Computed values

low-density a-InGaZnO4 (ρ = 5.24 g/cm³), O atom (neighbours Ga at 1.80 Å (which has 4 O), Zn at 1.91 Å (2 O), In at 2.12 Å (5 O); 3.22 Å from the defect) at an O vacancy (charge 0; the missing O was bonded to 2 In, 1 Ga and 1 Zn; nearest metals Ga at 1.6 Å, Zn at 1.7 Å, In at 2.5 Å, In at 3.2 Å and Ga at 3.8 Å) / HSE06 on r2SCAN geometries (remark: such values missed their lab check; a learned potential made the glass; the sign means little, as η is near 1) / quadrupole coupling C_Q of ¹⁷O 2.95 MHz / field-gradient asymmetry η 0.91
amorphous mixed oxide of indium, gallium and zinc in the atomic proportions 4:2:3, O atom (bonded to 1 In, 1 Ga and 1 Zn; to 2 In, 1 Ga and 1 Zn without the defect; 3.17 Å from the defect) at an O vacancy (charge +2; the missing O was bonded to 2 In and 1 Zn; nearest metals Zn at 2.0 Å, In at 2.4 Å, In at 2.6 Å, In at 3.1 Å and Zn at 3.1 Å) / r²SCAN (remark: such values missed their lab check; a learned potential made the glass) / quadrupole coupling C_Q of ¹⁷O 1.38 MHz / field-gradient asymmetry η 0.13
amorphous mixed oxide of indium, gallium and zinc in the atomic proportions 5:1:3, O atom (bonded to 2 In and 1 Zn; 3.35 Å from the defect) at an O vacancy holding two H (charge +2; as one H on metal and a hydroxyl; the missing O was bonded to 3 In and 1 Zn; nearest metals In at 2.1 Å, In at 2.1 Å, In at 2.6 Å, Zn at 2.7 Å and In at 3.6 Å) / r²SCAN (remark: such values missed their lab check; a learned potential made the glass; includes a lasting rearrangement of the glass) / quadrupole coupling C_Q of ¹⁷O 5.21 MHz / field-gradient asymmetry η 0.59
amorphous mixed oxide of indium, gallium and zinc in the atomic proportions 3:1:2, O atom (bonded to 2 In and 2 Zn; 3.19 Å from the defect) at an O vacancy holding one H (charge -1; as H on metal; the missing O was bonded to 3 In and 1 Zn; nearest metals In at 1.7 Å, In at 2.1 Å, In at 2.5 Å, In at 2.7 Å and Zn at 3.7 Å) / HSE06 on r2SCAN geometries (remark: such values missed their lab check; a learned potential made the glass; it may ionize in a larger cell; metals trap two of the electrons, and in HSE06 such forms are almost never as stable as charge +1) / quadrupole coupling C_Q of ¹⁷O -1.61 MHz
amorphous In-Ga-Zn oxide (In:Ga:Zn = 1:1:2), O atom (bonded to 1 In and 3 Zn; to 2 In and 2 Zn without the defect; 3.05 Å from the defect) at an O vacancy holding two H (charge 0; as two H on metals; the missing O was bonded to 3 In and 1 Zn; nearest metals In at 2.1 Å, Zn at 2.3 Å, In at 2.5 Å, In at 2.6 Å and Zn at 3.4 Å) / LAK on r2SCAN geometries (remark: such values missed their lab check; a learned potential made the glass; includes a lasting rearrangement of the glass) / quadrupole coupling C_Q of ¹⁷O -2.73 MHz
amorphous In-Ga-Zn oxide (In:Ga:Zn = 10:1:1), O atom (bonded to 2 In and 2 Zn; 3.14 Å from the defect) at an O vacancy holding two H (charge 0; as two H on metals; the missing O was bonded to 2 In, 1 Ga and 1 Zn; nearest metals Ga at 2.2 Å, Zn at 2.2 Å, In at 2.2 Å, In at 2.3 Å and In at 3.6 Å) / LAK on r2SCAN geometries (remark: such values missed their lab check; a learned potential made the glass) / quadrupole coupling C_Q of ¹⁷O 2.80 MHz
amorphous In-Zn oxide (In:Zn = 2:1), O atom (bonded to 3 In and 1 Zn; 3.71 Å from the defect) at interstitial H (charge +1; as a hydroxyl; nearest metals In at 2.6 Å, Zn at 2.6 Å, In at 2.7 Å, In at 3.1 Å and In at 3.2 Å) / HSE06 on r2SCAN geometries (remark: such values missed their lab check; a learned potential made the glass; includes a lasting rearrangement of the glass) / quadrupole coupling C_Q of ¹⁷O -3.48 MHz
amorphous mixed oxide of indium, gallium and zinc in the atomic proportions 2:2:1, O atom (bonded to 1 In and 2 Ga; 3.50 Å from the defect) at interstitial H (charge +1; as a hydroxyl; nearest metals Ga at 2.3 Å, Zn at 2.6 Å, Ga at 2.9 Å, In at 3.1 Å and Ga at 3.2 Å) / r²SCAN (remark: such values missed their lab check; a learned potential made the glass; includes a lasting rearrangement of the glass) / quadrupole coupling C_Q of ¹⁷O 5.72 MHz / field-gradient asymmetry η 0.18
amorphous In-Ga-Zn oxide (In:Ga:Zn = 2:1:2), O atom (bonded to 1 In and 2 Zn at 1.90 to 2.06 Å), defect-free, quenched sample 4 / r²SCAN (remark: such values missed their lab check; a learned potential made the glass) / quadrupole coupling C_Q of ¹⁷O 3.91 MHz / field-gradient asymmetry η 0.69
amorphous Ga-Zn oxide (Ga:Zn = 1:1), O atom (bonded to 1 Ga and 3 Zn; 3.01 Å from the defect) at interstitial H (charge +1; as a hydroxyl; nearest metals Ga at 2.2 Å, Zn at 2.4 Å, Zn at 2.5 Å, Zn at 2.6 Å and Ga at 2.7 Å) / LAK on r2SCAN geometries (remark: such values missed their lab check; a learned potential made the glass) / quadrupole coupling C_Q of ¹⁷O 2.37 MHz